Computed values

[PBEsol] hexagonal RuTaC (space group P-62m): energy of formation = 0.00 eV/atom
[r²SCAN] rhombohedral RhRb2CsF6 (space group R-3): energy of formation = -2.59 eV/atom
[PBEsol] tetragonal RhFe2Ta (space group I4/mmm): energy of formation = -0.15 eV/atom
[r²SCAN] cubic RuTaLiGe (space group F-43m): energy of formation = -0.46 eV/atom
[r2SCAN+rVV10] tetragonal Al4CuNi2 (space group I4/mmm): energy of formation = -0.42 eV/atom
[RPA@r2SCAN] tetragonal TlLi2AsS4 (space group I-42m): energy of formation = -0.87 eV/atom
[PBEsol] rhombohedral ZnHgCd2Te4 (space group R3m): energy of formation = -0.31 eV/atom
[MS1] orthorhombic Pb3S2Se (space group Immm): energy of formation = -0.49 eV/atom